Formula	Space group	Case	Theory	Remark	Result
HfZrO4	Pc	F on O's site next to a vacancy of O, polar orthorhombic phase, Hf and Zr in alternate (001) planes, charge -3, on the O site with 2 Hf at 2.04 to 2.13 Å and 1 Zr at 2.17 Å and the O site with 2 Zr at 2.04 to 2.16 Å and 1 Hf at 2.13 Å	r2SCAN	such values missed their lab check	initial-state shift in O 1s core-electron binding energy (ΔCEBE) from its perfect-crystal value, for a single atom 3.9 Å from the defect center -0.28 eV; initial-state shift in O 1s core-electron binding energy (ΔCEBE) from its perfect-crystal value, for a single atom 4.2 Å from the defect center -0.42 eV; initial-state shift in O 1s core-electron binding energy (ΔCEBE) from its perfect-crystal value, for a single atom 4.5 Å from the defect center -0.29 eV; initial-state shift in O 1s core-electron binding energy (ΔCEBE) from its perfect-crystal value, for a single atom 5.2 Å from the defect center -0.80 eV
monoclinic HfO2	P21/c	interstitial O next to interstitial O, charge -2	r2SCAN	such values missed their lab check	O 1s binding energy shift from the defect-free crystal in the initial-state approximation, for one atom 0.7 Å from the defect centre (lower value of 2 site types at this distance) 0.89 eV; initial-state chemical shift of the oxygen 1s binding energy, referenced to the perfect lattice, for the atom with the higher value of 2 distinct kinds lying 0.7 Å from the centre of the defect 1.03 eV; O 1s ΔBE (initial state, defective minus perfect crystal, 2-atom average at 2.3 Å from the defect center) -0.90 eV; O 1s binding energy shift from the defect-free crystal in the initial-state approximation, for one atom 2.5 Å from the defect centre (lower value of 2 site types at this distance) -0.57 eV; initial-state chemical shift of the oxygen 1s binding energy, referenced to the perfect lattice, for the atom with the higher value of 2 distinct kinds lying 2.5 Å from the centre of the defect -0.50 eV; initial-state shift in O 1s core-electron binding energy (ΔCEBE) from its perfect-crystal value, for a single atom 2.8 Å from the defect center -0.70 eV
β-Ga<sub>2</sub>O<sub>3</sub>	C2/m, no. 12	Y<sub>Ga</sub>, charge state 0, at the Ga site coordinated by 6 O at 1.94–2.07 Å	r2SCAN	such values missed their lab check	initial-state shift in O 1s core-electron binding energy (ΔCEBE) from its perfect-crystal value, for a single atom 2.1 Å from the defect center -0.40 eV; O 1s ΔBE (initial state, defective minus perfect crystal, 2-atom average at 2.2 Å from the defect center) -0.34 eV; O 1s binding energy shift from the defect-free crystal in the initial-state approximation, for one atom 2.3 Å from the defect centre (lower value of 2 site types at this distance) -0.30 eV; mean O 1s BE shift vs. defect-free bulk in the initial-state approximation (2 atoms 2.3 Å from the defect centre, higher-valued of 2 groups at this distance) -0.24 eV; initial-state shift in O 1s core-electron binding energy (ΔCEBE) from its perfect-crystal value, for a single atom 3.1 Å from the defect center 0.32 eV
alpha-quartz SiO<sub>2</sub>	P3<sub>2</sub>21, no. 154	N<sub>i</sub>, q = -1	r2SCAN	such values missed their lab check	initial-state shift in O 1s core-electron binding energy (ΔCEBE) from its perfect-crystal value, for a single atom 3.0 Å from the defect center -1.50 eV; O 1s binding energy shift from the defect-free crystal in the initial-state approximation, for one atom 3.2 Å from the defect centre (lower value of 2 site types at this distance) -0.91 eV; initial-state chemical shift of the oxygen 1s binding energy, referenced to the perfect lattice, for the atom with the higher value of 2 distinct kinds lying 3.2 Å from the centre of the defect -0.81 eV; O 1s ΔBE (initial state, defective minus perfect crystal, 2-atom average at 3.3 Å from the defect center) -0.66 eV; initial-state shift in O 1s core-electron binding energy (ΔCEBE) from its perfect-crystal value, for a single atom 4.1 Å from the defect center -2.07 eV
InGaZnO<sub>4</sub>	P2/m, no. 10	Al<sub>Zn</sub>–F<sub>i</sub>, 0 charge state, Ga and Zn arranged in ordered rows	r2SCAN	such values missed their lab check	O 1s BE(defective) − BE(pristine), initial state only, single atom, 2nd highest value of 3 kinds of site at 3.2 Å from the defect centre 0.19 eV; initial-state O 1s ΔBE referenced to the defect-free host (1 atom, distance to defect center 3.2 Å, algebraic maximum over 3 nonequivalent sites at that distance) 0.30 eV; initial-state shift in O 1s core-electron binding energy (ΔCEBE) from its perfect-crystal value, for a single atom 3.3 Å from the defect center 0.08 eV; initial-state shift in O 1s core-electron binding energy (ΔCEBE) from its perfect-crystal value, for a single atom 3.4 Å from the defect center 0.19 eV; initial-state shift in O 1s core-electron binding energy (ΔCEBE) from its perfect-crystal value, for a single atom 4.2 Å from the defect center -0.59 eV; initial-state shift in O 1s core-electron binding energy (ΔCEBE) from its perfect-crystal value, for a single atom 5.4 Å from the defect center -0.34 eV
bixbyite In2O3	Ia-3	Br on O's site, charge +3	r2SCAN	such values missed their lab check	initial-state chemical shift of the oxygen 1s binding energy, referenced to the perfect lattice, for the atom with the higher value of 2 distinct kinds lying 3.3 Å from the centre of the defect 1.40 eV; initial-state shift in O 1s core-electron binding energy (ΔCEBE) from its perfect-crystal value, for a single atom 3.9 Å from the defect center 1.44 eV
monoclinic ZrO2	P21/c	N on O's site next to interstitial H, charge 0, on the O site with 3 Zr at 2.05 to 2.16 Å	r2SCAN	such values missed their lab check	initial-state shift in O 1s core-electron binding energy (ΔCEBE) from its perfect-crystal value, for a single atom 2.4 Å from the defect center -0.02 eV; O 1s binding energy shift from the defect-free crystal in the initial-state approximation, for one atom 2.6 Å from the defect centre (lower value of 2 site types at this distance) -0.10 eV; initial-state chemical shift of the oxygen 1s binding energy, referenced to the perfect lattice, for the atom with the higher value of 2 distinct kinds lying 2.6 Å from the centre of the defect 0.00 eV; O 1s ΔBE (initial state, defective minus perfect crystal, 2-atom average at 2.7 Å from the defect center) -0.06 eV; initial-state shift in O 1s core-electron binding energy (ΔCEBE) from its perfect-crystal value, for a single atom 2.9 Å from the defect center -0.02 eV; initial-state shift in O 1s core-electron binding energy (ΔCEBE) from its perfect-crystal value, for a single atom 3.0 Å from the defect center 0.02 eV
alpha-Al<sub>2</sub>O<sub>3</sub>	-	C<sub>O</sub>–V<sub>O</sub>, q = +2	r2SCAN	such values missed their lab check	initial-state chemical shift of the oxygen 1s binding energy, referenced to the perfect lattice, for the atom with the higher value of 2 distinct kinds lying 3.5 Å from the centre of the defect 1.16 eV; initial-state shift in O 1s core-electron binding energy (ΔCEBE) from its perfect-crystal value, for a single atom 3.8 Å from the defect center 1.14 eV